Calculated properties

BeMgS<sub>2</sub> (space group No. 122) / DFT-r2SCAN (remark: signs depend on the cell's orientation) / ionic part of the EO coefficient r<sub>41</sub> 0.72 pm/V / ionic part of the EO coefficient r<sub>63</sub> 0.71 pm/V
Ba<sub>4</sub>O<sub>8</sub>RhSb (space group No. 65), F<sub>O</sub> defect, Wyckoff position 4i (0, 0.16, 0), at the chemical potential limit that most favours the defect / r2SCAN with HSE06 band edges (remark: further charges may be stable) / midgap formation energy 0.27 eV
Cl<sub>4</sub>KRu (space group No. 2) / r2SCAN+rVV10 / m<sub>h</sub>* along [1−10] 6.4 m_e / m<sub>h</sub>* at 6° from [110] 14 m_e
fergusonite LuNbO<sub>4</sub> (space group No. 15), Lu<sub>Nb</sub> defect, at the allowed chemical potentials that minimize its formation energy / r2SCAN with HSE06 band edges / defect formation energy of the -1 charge state for E<sub>F</sub> at the valence band edge 4.52 eV / defect formation energy of the -2 charge state for E<sub>F</sub> at the valence band edge 5.90 eV
Ba8PdP2 (space group C2/m) / DFT-r2SCAN / average volume per atom 50.9 Å³ per atom
KCaZnF₆ (space group Imma, no. 74) / r2SCAN shifted to the HSE06 gap / direct absorption coefficient at 589 nm 8.7 per μm
P63mc CdS(10-10) on P63mc InN(0001)A / r2SCAN+rVV10 with HSE06 band edges / valence band offset of CdS with respect to InN -0.57 eV / conduction band offset of CdS with respect to InN 0.94 eV
Fe<sub>3</sub>Ga<sub>4</sub> (space group No. 12) / r2SCAN + SOC / magnetic anisotropy energy density 0.045 MJ/m³ / magnetocrystalline anisotropy energy 0.0090 meV per magnetic atom
Au<sub>2</sub>La<sub>2</sub>Sn (space group No. 127) / DFT-r2SCAN / Au quadrupolar coupling constant C<sub>Q</sub> (absolute value) 284 MHz / Au NQR frequency ν<sub>NQR</sub> (highest line) 145 MHz
Ba<sub>2</sub>MgS<sub>5</sub>Sn (space group No. 36) / r2SCAN+rVV10 / single-axis rms displacement u<sub>rms</sub> (Ba, 298 K) 0.105 Å / single-axis rms displacement u<sub>rms</sub> (Mg, 298 K) 0.119 Å / single-axis rms displacement u<sub>rms</sub> (Sn, 298 K) 0.104 Å / single-axis rms displacement u<sub>rms</sub> (S, 298 K) 0.115 Å
Au<sub>2</sub>Cu<sub>2</sub>Zn (space group No. 12) / DFT-r2SCAN / electric field gradient V<sub>zz</sub> at Au -6.63 ×10²¹ V/m² / gold electric field gradient (EFG) asymmetry parameter 0.78
FeNi<sub>4</sub>S<sub>4</sub> (space group No. 121) / r2SCAN + SOC / magnetic anisotropy energy density -0.31 MJ/m³ / magnetocrystalline anisotropy energy -0.087 meV per magnetic atom